DFT results

BaAu2P2 in I4/mmm
functional: PET-OMat-S (machine-learned potential)
lowest zone-centre optic mode frequency (negative when imaginary): -59.74 cm^-1

Rb6Bi2SC4O16 in Fd-3
functional: TM
electronic DOS in a window of about ±0.4 eV centered on the Fermi energy: 0.192 states/eV per atom

HfV2SnS8 in P2/m, on the lattice of TiV2SnS8
functional: HSE06+D3(BJ)
total magnetic moment per atom: 0.17 Bohr magnetons per atom

Xe in Fm-3m, cubic
functional: DFT (LDA)
median energy of optical transitions: 9.575 eV
structural energy difference ΔE relative to the bcc phase: -12.08 meV/atom